intermetallic La₇Ni₃ [P6₃mc, No. 186] (r2SCAN-relaxed structure) was studied in r²SCAN + SOC + Boltzmann transport with a constant mean free path (remark: not checked against measurements), where its three-axis average of the transverse orbital MR at a field-mean free path product of 100 T nm equals 5.8 %, its three-axis average of the transverse orbital MR at a field-mean free path product of 1000 T nm equals 120 %, its longitudinal orbital magnetoresistance Δρ/ρ at Bℓ = 100 T nm, averaged over three axes equals 2.7 % and its longitudinal orbital magnetoresistance Δρ/ρ at Bℓ = 1000 T nm, averaged over three axes equals 36 %.

Bi₃Se₄ (bismuth selenide) [R3̄m, No. 166] (r2SCAN-relaxed structure) was studied in LAK + Boltzmann transport with a constant mean free path (remark: not checked against measurements; without dispersion, so weakly bound layers or chains may lie too far apart), where its three-axis average of the transverse orbital MR at a field-mean free path product of 100 T nm equals 2.3 %, its three-axis average of the transverse orbital MR at a field-mean free path product of 1000 T nm equals 52 %, its longitudinal orbital magnetoresistance Δρ/ρ at Bℓ = 100 T nm, averaged over three axes equals 1.6 % and its longitudinal orbital magnetoresistance Δρ/ρ at Bℓ = 1000 T nm, averaged over three axes equals 34 %.

Within r²SCAN + SOC + Boltzmann transport with a constant mean free path, shandite Rh₃Tl₂S₂ (r2SCAN-relaxed structure) (remark: not checked against measurements) is found to have a three-axis average of the transverse orbital MR at a field-mean free path product of 100 T nm of 0.45 %, a three-axis average of the transverse orbital MR at a field-mean free path product of 1000 T nm of 16 %, a longitudinal orbital magnetoresistance Δρ/ρ at Bℓ = 100 T nm, averaged over three axes of 0.38 % and a longitudinal orbital magnetoresistance Δρ/ρ at Bℓ = 1000 T nm, averaged over three axes of 12 %.

V₂Al₅Ge₅ (vanadium aluminum germanide) [Cmcm, No. 63] (DFT-r2SCAN optimised structure, a_0 < c_0 < b_0) was studied in PBEsol + Boltzmann transport with a constant mean free path (remark: not checked against measurements), where its three-axis average of the transverse orbital MR at a field-mean free path product of 100 T nm equals 2.4 %, its three-axis average of the transverse orbital MR at a field-mean free path product of 1000 T nm equals 58 %, its longitudinal orbital magnetoresistance Δρ/ρ at Bℓ = 100 T nm, averaged over three axes equals 0.80 % and its longitudinal orbital magnetoresistance Δρ/ρ at Bℓ = 1000 T nm, averaged over three axes equals 13 %.

Within r²SCAN + SOC + Boltzmann transport with a constant mean free path, D023 Pd₃In (r2SCAN-relaxed structure) (remark: not checked against measurements) is found to have a three-axis average of the transverse orbital MR at a field-mean free path product of 100 T nm of 2.7 %, a three-axis average of the transverse orbital MR at a field-mean free path product of 1000 T nm of 73 %, a longitudinal orbital magnetoresistance Δρ/ρ at Bℓ = 100 T nm, averaged over three axes of 1.7 % and a longitudinal orbital magnetoresistance Δρ/ρ at Bℓ = 1000 T nm, averaged over three axes of 48 %.

Within LAK + Boltzmann transport with a constant mean free path, Hf₄CuSi₄ (hafnium copper silicide) [C2/m, No. 12] (r2SCAN-relaxed structure, b < c < a) (remark: not checked against measurements) is found to have a three-axis average of the transverse orbital MR at a field-mean free path product of 100 T nm of 1.5 %, a three-axis average of the transverse orbital MR at a field-mean free path product of 1000 T nm of 45 %, a longitudinal orbital magnetoresistance Δρ/ρ at Bℓ = 100 T nm, averaged over three axes of 0.95 % and a longitudinal orbital magnetoresistance Δρ/ρ at Bℓ = 1000 T nm, averaged over three axes of 26 %.

intermetallic K₆ZnBi₅ [Pmmn, No. 59] (DFT-r2SCAN optimised structure, a_0 < c_0 < b_0) was studied in r²SCAN + Boltzmann transport with a constant mean free path (remark: not checked against measurements; without dispersion, so weakly bound layers or chains may lie too far apart; its Fermi surface is small, so slight doping could change this greatly), where its three-axis average of the transverse orbital MR at a field-mean free path product of 100 T nm equals 1.9 %, its three-axis average of the transverse orbital MR at a field-mean free path product of 1000 T nm equals 100 %, its longitudinal orbital magnetoresistance Δρ/ρ at Bℓ = 100 T nm, averaged over three axes equals 1.5 % and its longitudinal orbital magnetoresistance Δρ/ρ at Bℓ = 1000 T nm, averaged over three axes equals 44 %.

β-Ta2H [C222] (r2SCAN structure, axes a < b < c) was studied in LAK + Boltzmann transport with a constant mean free path (remark: not checked against measurements), where its three-axis average of the transverse orbital MR at a field-mean free path product of 100 T nm equals 0.48 %, its three-axis average of the transverse orbital MR at a field-mean free path product of 1000 T nm equals 19 %, its longitudinal orbital magnetoresistance Δρ/ρ at Bℓ = 100 T nm, averaged over three axes equals 0.19 % and its longitudinal orbital magnetoresistance Δρ/ρ at Bℓ = 1000 T nm, averaged over three axes equals 8.2 %.

Within PBEsol + Boltzmann transport with a constant mean free path, intermetallic Sr₃Hg₂ [P4/mbm, No. 127] (r2SCAN-relaxed structure) (remark: not checked against measurements; a lower, magnetic state may exist) is found to have a three-axis average of the transverse orbital MR at a field-mean free path product of 100 T nm of 2.9 %, a three-axis average of the transverse orbital MR at a field-mean free path product of 1000 T nm of 45 %, a longitudinal orbital magnetoresistance Δρ/ρ at Bℓ = 100 T nm, averaged over three axes of 1.2 % and a longitudinal orbital magnetoresistance Δρ/ρ at Bℓ = 1000 T nm, averaged over three axes of 17 %.

LaIr₄B₄ (lanthanum iridium boride) [P4₂/n, No. 86] (r2SCAN-relaxed structure) was studied in r²SCAN + Boltzmann transport with a constant mean free path (remark: not checked against measurements), where its three-axis average of the transverse orbital MR at a field-mean free path product of 100 T nm equals 2.1 %, its three-axis average of the transverse orbital MR at a field-mean free path product of 1000 T nm equals 51 %, its longitudinal orbital magnetoresistance Δρ/ρ at Bℓ = 100 T nm, averaged over three axes equals 1.1 % and its longitudinal orbital magnetoresistance Δρ/ρ at Bℓ = 1000 T nm, averaged over three axes equals 29 %.

Within LAK + Boltzmann transport with a constant mean free path, LiSr₂Ge₃ (lithium strontium germanide) [Fddd, No. 70] (r2SCAN-relaxed structure, a < b < c) (remark: not checked against measurements; its Fermi surface is small, so slight doping could change this greatly) is found to have a three-axis average of the transverse orbital MR at a field-mean free path product of 100 T nm of 3.5 %, a three-axis average of the transverse orbital MR at a field-mean free path product of 1000 T nm of 130 %, a longitudinal orbital magnetoresistance Δρ/ρ at Bℓ = 100 T nm, averaged over three axes of 1.4 % and a longitudinal orbital magnetoresistance Δρ/ρ at Bℓ = 1000 T nm, averaged over three axes of 15 %.

InTe (indium telluride) [Fm3̄m, No. 225] (r2SCAN-relaxed structure) was studied in PBEsol + Boltzmann transport with a constant mean free path (remark: not checked against measurements; without dispersion, so weakly bound layers or chains may lie too far apart), where its three-axis average of the transverse orbital MR at a field-mean free path product of 100 T nm equals 0.12 %, its three-axis average of the transverse orbital MR at a field-mean free path product of 1000 T nm equals 5.2 %, its longitudinal orbital magnetoresistance Δρ/ρ at Bℓ = 100 T nm, averaged over three axes equals 0.034 % and its longitudinal orbital magnetoresistance Δρ/ρ at Bℓ = 1000 T nm, averaged over three axes equals 2.2 %.